Simulation summary

Calculations on a surface Hf atom (bonded to 6 O and H; 1.4 Å below the adsorbate-free surface's top heavy atom) beside intact adsorbed SiHMe3 on clean monoclinic HfO₂(1̄11) slab (coverage 0.76 per nm²) with r2SCAN ΔSCF on r2SCAN+rVV10 geometries (remark: its lab check passed, but had no case like this; its calibration, in a metal, may not carry over; less sure for a transition metal in a compound) yield a Hf 4f7/2 core-level binding energy (CLBE, from the surface's pre-adsorption vacuum level, aligned to one measured peak) of 21.62 eV.